DFT results

crystal  case  method  remark  decimal log of the ratio of uptake rates on oxidized Cu and on SiO2 at 150 °C  decimal log of the ratio of uptake rates on oxidized Cu and on SiO2 at 250 °C  decimal log of the ratio of uptake rates on oxidized Cu and on SiO2 at 350 °C
native copper oxide, modeled as Cu2O(100) with 5.6 bridging OH groups per nm², versus amorphous SiO2 with 4.1 OH groups per nm²  initial uptake of trichloro(cyclopentadienyl)hafnium with no inhibitor, precursor supplied at 10 Pa  transition-state theory on optB88-vdW//r2SCAN+rVV10 (no better than guessing on published processes)  r2SCAN+rVV10 missed its lab check on sticking probabilities; first steps on ideal surfaces, not a film's selectivity; one patch of a glass that a learned potential made; the slab has a lower form; this approach missed its lab check on selectivity; uptake on SiO2 may be too low  0.1  0.7  0.9